Simulation summary

| Formula | Symmetry | Case | Functional | Remark | Result |
|---|---|---|---|---|---|
| Co | P63/mmc | free-standing 0.46 nm diameter [2-1-10] nanowire, 4 atoms per repeat | RPBE on rescaled PBEsol geometries | - | largest atomic magnetic moment 1.87 μB; lowest atomic magnetic moment (negative if opposed to the largest) 1.85 μB; net sum of the atomic magnetic moments (per 4-atom cell) 7.44 μB |
| Al3Sc | Pm-3m | isolated [111] nanowire with a diameter of 0.61 nm, made, 12 atoms per unit cell, composition Al9Sc3 | RPBE on rescaled r2SCAN geometries | functionals differ widely on its moments | largest atomic magnetic moment 0.16 μB; lowest atomic magnetic moment (negative if opposed to the largest) 0.00 μB; net sum of the atomic magnetic moments (per 12-atom cell) 0.56 μB |
| Mo3Si | Pm-3n | isolated [100] nanowire with a diameter of 0.55 nm, made, 8 atoms per unit cell, composition Mo6Si2 | PBEsol on rescaled r2SCAN geometries | - | largest atomic magnetic moment 0.50 μB; lowest atomic magnetic moment (negative if opposed to the largest) 0.00 μB; net sum of the atomic magnetic moments (per 8-atom cell) 1.18 μB |
| VSi2 | P6222 | isolated [2-1-10] nanowire with a diameter of 0.65 nm, made, 12 atoms per unit cell, composition V4Si8 | RPBE on rescaled r2SCAN geometries | partly reconstructed from the ideal cut; functionals differ widely on its moments | largest atomic magnetic moment 0.97 μB; lowest atomic magnetic moment (negative if opposed to the largest) -0.82 μB; net sum of the atomic magnetic moments (per 12-atom cell) 0.01 μB |
| TiSi2 | Fddd | isolated [100] nanowire with a diameter of 0.95 nm, made, a < b < c setting, 24 atoms per wire unit cell, composition Ti8Si16 | RPBE on rescaled r2SCAN geometries | partly reconstructed from the ideal cut; functionals differ widely on its moments; its moments gain little, and may vanish with more k-points | largest atomic magnetic moment 0.18 μB; lowest atomic magnetic moment (negative if opposed to the largest) -0.02 μB; net sum of the atomic magnetic moments (per 24-atom cell) 0.42 μB |
| Pt | Fm-3m | isolated [100] nanowire with a diameter of 0.44 nm, made, 4 atoms per unit cell | RPBE on rescaled PBEsol geometries | - | largest atomic magnetic moment 0.42 μB; net sum of the atomic magnetic moments (per 4-atom cell) 1.68 μB |
| NiSi2 | Fm-3m | isolated [110] nanowire with a diameter of 0.47 nm, made, 5 atoms per unit cell, composition Ni2Si3 | r²SCAN | magnetic here, unlike the bulk, perhaps spuriously; its moments gain little, and may vanish with more k-points | largest atomic magnetic moment 0.18 μB; lowest atomic magnetic moment (negative if opposed to the largest) 0.01 μB; net sum of the atomic magnetic moments (per 5-atom cell) 0.34 μB |
| Rh | Fm-3m | isolated [111] nanowire with a diameter of 0.43 nm, made, 7 atoms per unit cell | PBEsol on rescaled r2SCAN geometries | functionals differ widely on its moments; a lower magnetic state may have been missed | largest atomic magnetic moment 0.46 μB; lowest atomic magnetic moment (negative if opposed to the largest) -0.02 μB; net sum of the atomic magnetic moments (per 7-atom cell) 2.74 μB |
| Os | P63/mmc | isolated [2-1-10] nanowire with a diameter of 0.81 nm, made, 10 atoms per unit cell | r²SCAN | magnetic here, unlike the bulk, perhaps spuriously; functionals differ widely on its moments; its moments gain little, and may vanish with more k-points | largest atomic magnetic moment 0.43 μB; lowest atomic magnetic moment (negative if opposed to the largest) -0.05 μB; net sum of the atomic magnetic moments (per 10-atom cell) 0.96 μB |
| NbAs | I41md | isolated [100] nanowire with a diameter of 0.44 nm, made, 3 atoms per unit cell, composition NbAs2 | PBEsol on rescaled r2SCAN geometries | - | largest atomic magnetic moment 0.83 μB; lowest atomic magnetic moment (negative if opposed to the largest) -0.06 μB; net sum of the atomic magnetic moments (per 3-atom cell) 0.71 μB |
| Ru2Si | Pnma | isolated [010] nanowire with a diameter of 0.45 nm, made, 5 atoms per unit cell, composition Ru3Si2 | RPBE on rescaled r2SCAN geometries | - | largest atomic magnetic moment 1.02 μB; lowest atomic magnetic moment (negative if opposed to the largest) 0.00 μB; net sum of the atomic magnetic moments (per 5-atom cell) 1.34 μB |
| TaAs | I41md | free-standing (001) slab, 0.59 nm thick,, 4 atomic planes, top and bottom surfaces differ, upper one terminated by Ta | PBEsol on rescaled r2SCAN geometries | - | largest atomic magnetic moment 0.22 μB; lowest atomic magnetic moment (negative if opposed to the largest) -0.01 μB; net sum of the atomic magnetic moments (per 4-atom cell) 0.21 μB |